DFT results

Crystal; Space group; Case; Theory; Remark; Result
HfNb5AlN7; I4mm; -; r2SCAN meta-GGA; -; density of states within about 0.4 eV of the Fermi level 0.336 states/eV per atom
AuCr2Ni; #123; -; PBEsol+SOC; -; "density of states within about 0.4 eV of the Fermi level 1.058 states/eV per atom; largest spin moment on one atom 2.116 μB; largest orbital moment on one atom, in size 0.005 μB"
FeNb2S6; #9; -; r2SCAN+rVV10; -; "density of states within about 0.4 eV of the Fermi level 0.279 states/eV per atom; spin polarisation near the Fermi level 5.49 %; largest spin moment on one atom 1.577 μB; energy relative to the Cm order with 67% unlike pairs 28.14 meV/atom"
As2BiY3; #164; ordering with P3m1 symmetry, 17% of pairs unlike; r2SCAN meta-GGA; doubtful: a label or description may not fit the structure that was computed; "density of states within about 0.4 eV of the Fermi level 0.137 states/eV per atom; energy relative to the P-3m1 order with 33% unlike pairs -1.609 meV/atom"